First-principles data

MnCoSn2O6 (R3), -3.6% biaxial strain in the (0001) plane by GGA-PBEsol → magnetic moment per atom 0.19 μB/atom
VMo2N3 (P-6m2), on the lattice of TiMo2N3 by GGA-PBEsol → average nearest-neighbor distance 2.135 angstrom, mean distance d_avg of the 6 nearest atoms from the V site 2.091 angstrom
In3P2As (P3m1) by LDA (remark: doubtful: the gap is so narrow that the bands may be crossed or inverted) → theoretical band-gap energy 0.10 eV
InCuS (Cmme) by GGA-PBE → average volume per atom 28.7 Å^3/atom
Al2AsSb (R3m) by SevenNet-0 (machine-learned potential) → shear modulus (VRH average) 21.78 GPa, Young's modulus (Voigt–Reuss–Hill average) 57.72 GPa, second-order elastic constant C11 82.98 GPa, second-order elastic constant C12 39.47 GPa, second-order elastic constant C13 37.95 GPa, second-order elastic constant C33 99.45 GPa
Fe2CoPtNi4 (Pmm2) by MACE-MPA-0 (machine-learned potential) (remark: without LO-TO splitting) → highest optical phonon frequency at Γ 249 1/cm
MgMnSeTe (Pm) by LDA → largest on-site spin moment 4.000 μ_B
Cu5NiSn2 (Pmm2) by PET-OMat-S (machine-learned potential) → average volume per atom 14.1 Å^3/atom
Zn2SnGeO6 (R3), -1.2% biaxial strain in the (0001) plane by PET-OMat-S (machine-learned potential) → average volume per atom 11.0 Å^3/atom
HgZnSTe (P3m1) by PET-OMAD-S+D3(BJ) (machine-learned potential) (remark: without LO-TO splitting) → highest optical phonon frequency at Γ 274 1/cm
InBPSb (R3m) by PET-OMat-S (machine-learned potential) → shear modulus (VRH average) 41.87 GPa, Young's modulus (Voigt–Reuss–Hill average) 104.2 GPa, second-order elastic constant C11 125.6 GPa, second-order elastic constant C12 35.38 GPa, second-order elastic constant C13 32.93 GPa, second-order elastic constant C33 159.3 GPa
GaB3N2As2 (Pmm2), at 4 GPa by rev-vdW-DF2 → theoretical band-gap energy 0.25 eV